First-principles data

## Rb2LiEuBr6 (space group #225)
r²SCAN+rVV10 results
electrons per atom (filled shells, Rb 4p): 6.0
band centre from the valence band top (filled shells, Rb 4p): -9.47 eV
electrons per atom (filled shells, Eu 5d): 1.9
electrons per atom (filled shells, Eu 4f): 6.3
band centre from the valence band top (filled shells, Eu 4f): -1.09 eV
electrons per atom (filled shells, Br 4p): 5.5

## CaNiZnGe2 (space group I-4m2)
r²SCAN results
electrons per atom (filled shells, Ge 4p): 3.6
band centre from the Fermi level (filled shells, Ge 4p): -3.17 eV

## YbRhAl (space group #62)
r²SCAN results
electrons per atom (filled shells, Al 3p): 1.9
band centre from the Fermi level (filled shells, Al 3p): -3.05 eV

## TlSb(SO4)2 (space group #147)
r²SCAN results
electrons per atom (filled shells, Tl 6s): 2.0
band centre from the valence band top (filled shells, Tl 6s): -2.59 eV
electrons per atom (filled shells, Tl 6p): 0.4
band centre from the valence band top (filled shells, Tl 6p): -3.97 eV
electrons per atom (filled shells, Sb 5s): 1.9
band centre from the valence band top (filled shells, Sb 5s): -5.93 eV

## Y3RuPt2In2Sn (space group #38)
r²SCAN results
electrons per atom (filled shells, Y 4d): 2.0
band centre from the Fermi level (filled shells, Y 4d): -2.60 eV
electrons per atom (filled shells, Ru 4d): 7.5
band centre from the Fermi level (filled shells, Ru 4d): -1.85 eV
electrons per atom (filled shells, Pt 5d): 9.0
band centre from the Fermi level (filled shells, Pt 5d): -3.40 eV

## Sr2MgIr2Ga (space group #72)
r²SCAN results
electrons per atom (filled shells, Ir 5d): 8.6
band centre from the Fermi level (filled shells, Ir 5d): -1.80 eV
electrons per atom (filled shells, Ga 4s): 1.4
band centre from the Fermi level (filled shells, Ga 4s): -6.47 eV
electrons per atom (filled shells, Ga 4p): 2.2
band centre from the Fermi level (filled shells, Ga 4p): -3.50 eV

## ThInH (space group Cmcm)
r²SCAN results
electrons per atom (filled shells, In 5p): 2.1
band centre from the Fermi level (filled shells, In 5p): -2.30 eV
electrons per atom (filled shells, H 1s): 1.0
band centre from the Fermi level (filled shells, H 1s): -5.29 eV

## CaPdAl (space group #57)
r²SCAN results
electrons per atom (filled shells, Pd 4d): 9.5
band centre from the Fermi level (filled shells, Pd 4d): -3.55 eV
electrons per atom (filled shells, Al 3p): 2.6
band centre from the Fermi level (filled shells, Al 3p): -2.72 eV

## K2Au2SnS4 (space group P-1)
r²SCAN+rVV10 results
electrons per atom (filled shells, Sn 5p): 2.0
electrons per atom (filled shells, S 3p): 4.8
band centre from the valence band top (filled shells, S 3p): -2.38 eV

## Na5LaMo4O16 (space group I41/a)
r²SCAN results
electrons per atom (filled shells, La 5d): 1.1
band centre from the valence band top (filled shells, La 5d): -2.59 eV
electrons per atom (filled shells, La 4f): 0.2
band centre from the valence band top (filled shells, La 4f): -1.55 eV
electrons per atom (filled shells, Mo 4d): 3.4
band centre from the valence band top (filled shells, Mo 4d): -3.40 eV

## KTlCrO4 (space group #63)
r²SCAN results
electrons per atom (filled shells, K 3p): 6.0
band centre from the valence band top (filled shells, K 3p): -12.34 eV
electrons per atom (filled shells, Tl 6s): 1.8
band centre from the valence band top (filled shells, Tl 6s): -2.82 eV
electrons per atom (filled shells, Tl 6p): 0.5
band centre from the valence band top (filled shells, Tl 6p): -3.44 eV

## ZrAu4Al2 (space group #62)
r²SCAN results
electrons per atom (filled shells, Zr 4d): 3.1
band centre from the Fermi level (filled shells, Zr 4d): -2.41 eV
electrons per atom (filled shells, Au 5d): 9.6
band centre from the Fermi level (filled shells, Au 5d): -5.35 eV
electrons per atom (filled shells, Al 3p): 2.6
band centre from the Fermi level (filled shells, Al 3p): -3.96 eV

## YV2Si2 (space group I4/mmm)
r²SCAN results
electrons per atom (filled shells, Y 4d): 2.2
band centre from the Fermi level (filled shells, Y 4d): -2.67 eV
electrons per atom (filled shells, V 3d): 4.0
band centre from the Fermi level (filled shells, V 3d): -1.55 eV
electrons per atom (filled shells, Si 3p): 3.1
band centre from the Fermi level (filled shells, Si 3p): -3.07 eV

## Cu4Au5Ga (space group #123)
r²SCAN results
electrons per atom (filled shells, Ga 4p): 2.4
band centre from the Fermi level (filled shells, Ga 4p): -4.67 eV

## Pr2MgNi2 (space group #127)
r²SCAN results
electrons per atom (filled shells, Pr 5d): 2.6
band centre from the Fermi level (filled shells, Pr 5d): -1.92 eV
electrons per atom (filled shells, Ni 3d): 8.9
band centre from the Fermi level (filled shells, Ni 3d): -1.66 eV

## Bi2OSF2 (space group Pmc21)
r²SCAN+rVV10 results
electrons per atom (filled shells, S 3p): 4.6
band centre from the valence band top (filled shells, S 3p): -1.80 eV
electrons per atom (filled shells, F 2p): 5.6
band centre from the valence band top (filled shells, F 2p): -3.61 eV

## Rb3Pd2O6 (space group #148)
r²SCAN results
electrons per atom (filled shells, Rb 4p): 5.9
band centre from the Fermi level (filled shells, Rb 4p): -9.91 eV
electrons per atom (filled shells, Pd 4d): 7.8
band centre from the Fermi level (filled shells, Pd 4d): -4.03 eV
electrons per atom (filled shells, O 2p): 4.9
band centre from the Fermi level (filled shells, O 2p): -2.45 eV

## KLiSnSe2 (space group C2/m)
r²SCAN+rVV10 results
electrons per atom (filled shells, K 3p): 6.0
band centre from the valence band top (filled shells, K 3p): -13.99 eV
electrons per atom (filled shells, Sn 5s): 1.7
band centre from the valence band top (filled shells, Sn 5s): -5.83 eV
electrons per atom (filled shells, Sn 5p): 2.0
electrons per atom (filled shells, Se 4p): 4.9

## La3PdZn2 (space group #123)
r²SCAN results
electrons per atom (filled shells, Zn 3d): 9.9
band centre from the Fermi level (filled shells, Zn 3d): -7.15 eV

## KTl2F8 (space group #12)
r²SCAN results
electrons per atom (filled shells, K 3p): 6.0
band centre from the valence band top (filled shells, K 3p): -8.85 eV
electrons per atom (filled shells, Tl 6s): 0.6
band centre from the valence band top (filled shells, Tl 6s): -4.39 eV
electrons per atom (filled shells, Tl 6p): 0.5
band centre from the valence band top (filled shells, Tl 6p): -2.33 eV

## LaRhPdGe2 (space group #129)
r²SCAN results
electrons per atom (filled shells, La 5d): 2.1
band centre from the Fermi level (filled shells, La 5d): -2.71 eV
electrons per atom (filled shells, La 4f): 0.2
band centre from the Fermi level (filled shells, La 4f): -2.05 eV
electrons per atom (filled shells, Rh 4d): 8.3
band centre from the Fermi level (filled shells, Rh 4d): -2.91 eV

## Ag2MnFe2(PO4)3 (space group #15)
r²SCAN+U results
electrons per atom (filled shells, Ag 4d): 9.9
band centre from the valence band top (filled shells, Ag 4d): -2.04 eV
electrons per atom (filled shells, Mn 3d): 5.2
band centre from the valence band top (filled shells, Mn 3d): -2.74 eV
electrons per atom (filled shells, Fe 3d): 5.9
band centre from the valence band top (filled shells, Fe 3d): -5.52 eV

## CsK3Zn2H8 (space group #164)
r²SCAN results
electrons per atom (filled shells, H 1s): 1.6
band centre from the valence band top (filled shells, H 1s): -1.29 eV

## GdMoN3 (space group #15)
r²SCAN results
electrons per atom (filled shells, Gd 5d): 1.3
band centre from the valence band top (filled shells, Gd 5d): -2.39 eV
electrons per atom (filled shells, Gd 4f): 7.1
band centre from the valence band top (filled shells, Gd 4f): -3.26 eV
electrons per atom (filled shells, Mo 4d): 3.8
band centre from the valence band top (filled shells, Mo 4d): -3.62 eV

## BaSeO4 (space group P21/c)
r²SCAN results
electrons per atom (filled shells, Ba 5p): 5.9
band centre from the valence band top (filled shells, Ba 5p): -9.67 eV
electrons per atom (filled shells, Se 4p): 1.4
band centre from the valence band top (filled shells, Se 4p): -4.87 eV
electrons per atom (filled shells, O 2p): 5.0
band centre from the valence band top (filled shells, O 2p): -1.82 eV

## Ba2AuGa7 (space group #115)
r²SCAN results
electrons per atom (filled shells, Ga 4p): 2.3
band centre from the Fermi level (filled shells, Ga 4p): -3.12 eV

## CoPd3In2Se6 (space group P-3m1)
r²SCAN results
electrons per atom (filled shells, Co 3d): 7.8
band centre from the Fermi level (filled shells, Co 3d): -1.63 eV
electrons per atom (filled shells, Pd 4d): 8.9
band centre from the Fermi level (filled shells, Pd 4d): -3.78 eV
electrons per atom (filled shells, In 5s): 1.6
band centre from the Fermi level (filled shells, In 5s): -4.54 eV

## LaY2In2 (space group #127)
r²SCAN results
electrons per atom (filled shells, La 5d): 2.2
band centre from the Fermi level (filled shells, La 5d): -1.06 eV
electrons per atom (filled shells, La 4f): 0.1
band centre from the Fermi level (filled shells, La 4f): -0.71 eV
electrons per atom (filled shells, Y 4d): 2.0
band centre from the Fermi level (filled shells, Y 4d): -1.38 eV

## CaRhPN (space group #129)
r²SCAN results
electrons per atom (filled shells, Rh 4d): 8.4
band centre from the Fermi level (filled shells, Rh 4d): -3.75 eV
electrons per atom (filled shells, P 3p): 3.0
band centre from the Fermi level (filled shells, P 3p): -5.96 eV
electrons per atom (filled shells, N 2p): 4.5
band centre from the Fermi level (filled shells, N 2p): -4.06 eV

## CsSeF6 (space group #166)
r²SCAN results
electrons per atom (filled shells, Cs 5p): 6.0
band centre from the valence band top (filled shells, Cs 5p): -6.25 eV
electrons per atom (filled shells, Se 4p): 1.4
band centre from the valence band top (filled shells, Se 4p): -7.84 eV
electrons per atom (filled shells, F 2p): 5.4
band centre from the valence band top (filled shells, F 2p): -4.35 eV

## TlHg2UF6 (space group Fm-3m)
r²SCAN+U results
electrons per atom (filled shells, U 6d): 1.4
band centre from the valence band top (filled shells, U 6d): -5.04 eV
electrons per atom (filled shells, U 5f): 2.4
band centre from the valence band top (filled shells, U 5f): -2.72 eV
electrons per atom (filled shells, F 2p): 5.4
band centre from the valence band top (filled shells, F 2p): -4.23 eV

## Gd3BiO3 (space group C2/m)
r²SCAN results
electrons per atom (filled shells, Gd 5d): 1.4
band centre from the valence band top (filled shells, Gd 5d): -4.91 eV
electrons per atom (filled shells, Gd 4f): 7.1
band centre from the valence band top (filled shells, Gd 4f): -5.90 eV
electrons per atom (filled shells, Bi 6s): 1.6
band centre from the valence band top (filled shells, Bi 6s): -10.97 eV